DFT results

- BaMg2O3 [Immm]: DFT-PBEsol theoretical energy band gap 3.12 eV
- VNb3 [P4/mmm]: DFT-HSE06 density of electronic states g(E) within roughly 0.2 eV on either side of the Fermi level 1.344 states/eV per atom, average electron speed at the Fermi level 4.976 10⁵ m/s
- cubic Zr3TiN [No. 221]: DFT-HSE06 volume 18.0 Å^3/atom
- Sn2GeSi [Fmm2], -1.5% biaxial strain in the (100) plane, other dimensions held: GFN1-xTB (tight binding) (remark: doubtful: it relaxed to a cell whose proportions differ from the given one's by over 8%) strain energy per atom 4.254 meV/atom, half-trace of the in-plane stress tensor (compression negative) -1.696 GPa
- orthorhombic SrZnNiSi2N [No. 22]: HISS volume 15.4 Å^3/atom
- orthorhombic W3VCN [No. 44], (010) plane strained biaxially by -3%: DFT-r2SCAN density of electronic states g(E) within roughly 0.2 eV on either side of the Fermi level 0.363 states/eV per atom, strain energy per atom 55.72 meV/atom, half-trace of the in-plane stress tensor (compression negative) -26.87 GPa
- Ti2Ru2NiCuAl2 [P-4m2]: LAK volume 13.9 Å^3/atom
- monoclinic ordered ZnPbAs0.5PSb0.5 [No. 5]: DFT-r2SCAN heat of formation -0.06 eV atom⁻¹
- half-Heusler VCoSb, at 2.5 GPa: DFT-PBEsol (remark: without LO-TO splitting) highest optical phonon frequency at Γ 262 cm^-1
- monoclinic Au2ZnSiS2Te2 [No. 5]: PBEsol+D3(BJ) electron effective mass 0.25 m_e
- orthorhombic ordered Nb0.5Ta0.5Al [No. 65]: SevenNet-0 (machine-learned potential) K0 189 GPa
- tetragonal RuNi2Ge3 [No. 123]: DFT-HSE06 theoretical energy band gap 0.00 eV
- trigonal zinc titanium nitride [No. 156]: GLLB-SC direction-averaged hole mass mh (harmonic mean) 0.420 m_e
- monoclinic Cu2CdGeTe2Se2 [No. 5]: DFT-PBEsol (remark: without LO-TO splitting) highest optical phonon frequency at Γ 244 cm^-1
- orthorhombic Pt4AgTiCu4 [No. 47], (100) plane strained biaxially by -4.5%: DFT-r2SCAN (remark: without LO-TO splitting) highest optical phonon frequency at Γ 281 cm^-1
- tetragonal Ti4Fe [No. 87]: PET-OMat-S (machine-learned potential) heat of formation -0.16 eV atom⁻¹
- CdZnSi2Sb2P2 [C2]: SCAN+rVV10 volume 23.8 Å^3/atom
- W2CSi [Imm2]: DFT-r2SCAN electron-phonon coupling constant λ 0.327, mean free path le of conduction electrons at 300 K 8.344 nm
- Cd4SSe2Te [R3m]: DFT-r2SCAN mass per unit volume 6.772 g/cm³, average nearest-neighbor distance 2.835 Å, a 4.039 Å, unit-cell parameter c 39.95 Å, average Cd-site bond length (first coordination sphere) 2.848 Å
- monoclinic Tl2Li3I5 [No. 12]: MACE-MPA-0 (machine-learned potential) heat of formation -1.11 eV atom⁻¹
- tetragonal Co2Pt2IrAl [No. 99]: MACE-MPA-0 (machine-learned potential) heat of formation -0.22 eV atom⁻¹
- InGa3Al2As6 [Pmm2], on the lattice of InGa3Al2P6: DD-r2SCANH theoretical minimum direct band gap 1.826 eV
- rhombohedral Mo2Cr3Fe [No. 166]: PET-OMat-S (machine-learned potential) elastic stiffness constant C44 57.22 GPa, Hill-averaged Poisson ratio 0.357, vL (polycrystal) 5.993 km s⁻¹, polycrystalline transverse sound velocity 2.823 km s⁻¹, elastic Debye temperature θD 404.0 K
- trigonal KNaSbH [No. 156]: DFT-r2SCAN theoretical minimum direct band gap 1.707 eV